NiAl (nickel monoaluminide) in P3m1, (11-20) surface plane, 4.1 Å thick / DFT-r2SCAN / density of states within about 0.2 eV of the Fermi level: 0.882 states/eV per atom
Sn3Sc5 in P63/mcm, Bi_Sn, 1 in every 12 substituted / DFT (LDA) / density of states within about 0.4 eV of the Fermi level: 0.833 states/eV per atom